PBEsol gives CoFeNi (110) in I4mm, No. 107 (slab thickness = 3.5 Å) a computed E_gap of 0.0 eV.

LDA predicts that CSiSn₂ (112̄0) in R3m, No. 160 (slab thickness = 5.8 Å) has a computed E_gap of 0.0 eV.

AM05 gives AlMn₃Zn₂ (110) in P4/mmm, No. 123 (slab thickness = 3.9 Å) a computed E_gap of 0.0 eV.

RPBE+D3 gives a (100) thin film of CCsNS (~8 Å thick, outermost S replaced by Te) a computed E_gap of 3.5 eV.